Computed values

1. MoOCl4* → MoOCl3* + Cl* on the Si-terminated Mo3Si(110) surface: RPBE//rev-vdW-DF2 (remark: this method puts whole depositions too far uphill) energy of reaction with all species adsorbed separately -0.20 eV
2. N-transfer step from adsorbed NBN to the Ru(0001) surface, NBN* → BN* + N*: optB88-vdW//rev-vdW-DF2 (remark: not checked against measurements) energy of reaction with all species adsorbed separately -0.39 eV
3. a-WO3 surface (4.1 OH nm⁻²) representing the native oxide of tungsten, reaction BuPO3H2 → O2P(OH)Bu* + H* (by O-H scission; BuPO3H2 = butylphosphonic acid), 1.46 nm² periodic slab model: ωB97M-V//r2SCAN+rVV10 (remark: not checked against measurements; one patch of a glass that a learned potential made; the product is barely a minimum) energy change of reaction from isolated reactants to adsorbed products -1.03 eV
4. the reaction cyclo[CCH(O)CHCHCHCH2]* + O* → cyclo[CCH(O)CHCHCHCH]* + OH* on Rh(211): optB88-vdW//rev-vdW-DF2 (remark: not checked against measurements) energy of reaction with all species adsorbed separately -0.38 eV
5. amorphous MoO3 with 4.1 OH per nm² (a model of molybdenum's native oxide), reaction C3H9OSi* + H2 → C3H10OSi + H* at a full inhibitor layer of (dimethylamino)trimethylsilane (bound by SiMe3(NMe2) + H* → SiC3H9* + C2H7N; 2.7 per nm²), 1.46 nm² cell: HSE06-D3(BJ)//r2SCAN+rVV10 (remark: r2SCAN+rVV10 missed its lab check on layers' densities and losses; one patch of a glass that a learned potential made) energy change of reaction from isolated reactants to adsorbed products 0.25 eV, overall energy change of reaction from isolated reactants to isolated products 0.96 eV, energy of desorption of the volatile product 0.71 eV
6. HCHO* → HCO* + H* on Al/Sc-terminated Al3Sc(111): rev-vdW-DF2 (remark: not checked against measurements) energy of reaction with all species adsorbed separately 0.38 eV
7. pristine Co(0001), reaction Zr(NMe2)4 → C8H23N4Zr* + H* (by C-H scission; Zr(NMe2)4 = tetrakis(dimethylamido)zirconium), 0.84 nm² periodic slab model: r2SCAN+rVV10 (remark: not checked against measurements) energy of the adsorbed products relative to the separated reactants, with surface annealing -3.06 eV
8. phosphosilicate glass with one P to eight Si (modelled as Si32P4O74), reaction P-O + H2O → P-OH + H-O of one molecule with one P-O bond, at one 1.58 Å bond picked for a low transition state and for a low product, with the attacked P bonded to 4 O, and the leaving O to 1 P and 1 Si at an angle of 147° to the bond: PBE0-D3(BJ) on r2SCAN+rVV10 geometries (remark: the same calculation in r2SCAN+rVV10 missed its lab check on reaction energies; the glass is a bond-switching model; other bonds change too) energy change on reaction, starting from the free gas and the gas-free glass (negative when favoured) -0.76 eV
9. MoBr* + H* → Mo* + HBr* on tetragonal MoSi2 (112), Si-terminated surface: RPBE//rev-vdW-DF2 (remark: this method puts whole depositions too far uphill) energy of reaction with all species adsorbed separately 2.48 eV
10. CH3NH* → CH3* + NH* on the Sc/Si-terminated ScSi(010) surface (lattice parameters c < a < b): RPBE//rev-vdW-DF2 (remark: not checked against measurements; the program warned about an electronic state) energy of reaction with all species adsorbed separately 0.17 eV
11. Re(0001) with 3.8×10¹⁴ F/cm² on its terrace, etch step *ReF + *F → ReF2(g) (the Re is an adatom, and takes F from the terrace), in-plane supercell area: 1.05 nm2: r2SCAN+rVV10 (remark: not checked against measurements; the open-shell product is less sure) ΔE_r for forming the separated products 5.34 eV, E_des(product) 5.49 eV, energy cost of releasing the gaseous product from its lowest adsorbed form found 5.62 eV
12. reaction CHCCH* → CHC* + CH* on Si-terminated IrSi(011) (axes b < a < c): optB88-vdW//rev-vdW-DF2 (remark: not checked against measurements) energy of reaction with all species adsorbed separately 0.94 eV
13. reaction Mo(NH2)(Cp)* + H* → Mo(NH2)* + CpH* on Mo/N-terminated β-Mo2N(001): RPBE//rev-vdW-DF2 (remark: this method puts whole depositions too far uphill) energy of reaction with all species adsorbed separately 1.04 eV
14. the reaction CH2OH* → CH2* + OH* on Mo(110): RPBE//rev-vdW-DF2 (remark: not checked against measurements) energy of reaction with all species adsorbed separately -1.50 eV
15. surface reaction TiF4* + AlH3* → AlH3F* + TiF3* on the Al-terminated γ-TiAl(110) surface: RPBE//rev-vdW-DF2 (remark: this method puts whole depositions too far uphill; a bond is so stretched that an adsorbate may be little more than its pieces; may include the slab's own magnetism) energy of reaction with all species adsorbed separately 0.06 eV
16. 4H-SiC(0001) surface with each outermost Si atom capped by a single H, reaction Si-H* + HfCl4 → Si-Cl* + HfHCl3, 0.98 nm² periodic slab model: optB88-vdW//r2SCAN+rVV10 (remark: not checked against measurements; on the hexagonally stacked one of this polytype's two terraces; other bonds change too) energy change of reaction from isolated reactants to adsorbed products 0.82 eV, overall energy change of reaction from isolated reactants to isolated products 1.02 eV, energy of desorption of the volatile product 0.19 eV
17. HCHO* → HCO* + H* on Co/Si-terminated CoSi2(110): r2SCAN+rVV10//rev-vdW-DF2 (remark: not checked against measurements) energy of reaction with all species adsorbed separately 0.55 eV
18. reaction Al(CH3)3Cl* + NiCl* → Al(CH3)2Cl* + Ni(CH3)Cl* on the Al/Ni-terminated NiAl(110) surface: rev-vdW-DF2 (remark: this method puts whole depositions too far uphill) energy of reaction with all species adsorbed separately -0.89 eV
19. porous organosilicate glass (SiCOH) with two methyl groups to three Si (modelled as Si27C18O45H54), reaction Si-CH3 + HCl → Si-Cl + CH4 of one molecule with one Si-CH3 bond, at one 1.84 Å bond picked for a low transition state, with the attacked Si bonded to O at 1.61, O at 1.63, O at 1.63 and C at 1.84 Å, and the leaving C to 3 H and 1 Si at angles of 111°, 111° and 112° to the bond: PBE0-D3(BJ) on r2SCAN+rVV10 geometries (remark: the same calculation in r2SCAN+rVV10 missed its lab check on reaction energies; the glass is a bond-switching model) final-state energy relative to the free reactant molecule and pristine glass (by-product in the gas phase, negative if exoergic) -1.03 eV
20. Cu2O(100) with 5.6 bridging OH per nm² (a model of copper's native oxide), reaction Ru(PhEt)(Et-chd) → Ru(PhEt)* + Et-chd (Ru(PhEt)(Et-chd) = (1-ethyl-1,4-cyclohexadiene)(ethylbenzene)ruthenium), 1.43 nm² cell: optB88-vdW//r2SCAN+rVV10 (remark: not checked against measurements) overall energy change of reaction from isolated reactants to isolated products 0.87 eV
21. reaction CH3CH* → CH3C* + H* on Ru/Si-terminated CsCl-type RuSi(110): rev-vdW-DF2 (remark: not checked against measurements) energy of reaction with all species adsorbed separately -0.16 eV
22. Pt(111) with 3.7×10¹⁴ F/cm² on its terrace, etch step *PtF4 + *F → PtF5(g) (the Pt is an adatom, and takes F from the terrace), in-plane supercell area: 1.07 nm2: rev-vdW-DF2//r2SCAN+rVV10 (remark: not checked against measurements; other bonds change too) reaction energy with the adsorbed products as the final state 0.02 eV
23. fragmentation of surface-bound CH3NCH into surface-bound CH3N and CH on the Si-terminated (021) plane of C49-type TiSi2 (a shortest, b longest): RPBE//rev-vdW-DF2 (remark: not checked against measurements) energy of reaction with all species adsorbed separately -0.83 eV
24. reaction Ta(N(CH3)2)3(NH)* → Ta(N(CH3)2)3* + NH* on N-terminated ε-TaN(10-11): rev-vdW-DF2 (remark: this method puts whole depositions too far uphill) energy of reaction with all species adsorbed separately 0.07 eV